DFT results

## LiK3Ge2Si2 (Pnma, #62)
HSE06 results
computed Eg: 1.79 eV